When the protolysis reaction Al(CH3)2Cl(g) + HN(CH3)2(g) → Al(N(CH3)2)(CH3)Cl(g) + CH4(g) is calculated with ωB97X-D3(BJ), the Al-N distance (new bond in the first product) is 1.76 Å, the Al-N Mayer bond order (new bond in the first product) is 1.19, the Hirshfeld charge on the Al in the first product is 0.56 e, the H-C distance (new bond in the second product) is 1.10 Å and the H-C Mayer bond order (new bond in the second product) is 1.00.
When an intermediate of the gas-phase ligand exchange Hf(N(CH3)2)4 + AlCl3 → Hf(N(CH3)2)3Cl + Al(N(CH3)2)Cl2 (singlet, with both the old and the new bonds) is calculated with ωB97X-D3(BJ), the Al-N distance (bond that the reaction forms) is 1.89 Å and the Al-N Mayer bond order (bond that the reaction forms) is 0.72.
We ran B3LYP-D4/C-PCM on the first transition state in the aqueous cleavage of the Al-N bond of Al(OH)2(H2O)-NHAl(OH)2(H2O) (a cluster model of AlN) by HF (3 further explicit waters, etchant at 1 mol/L, a path on which the metal first binds the new group; at this point: Al-F forms) and found that its Al-N distance (bond to the leaving group) is 1.908 Å, its magnitude of the imaginary frequency is 94 cm-1, its Al-F distance (forming bond) is 2.594 Å and its angle between the forming bond and the bond to the leaving group is 78 degrees.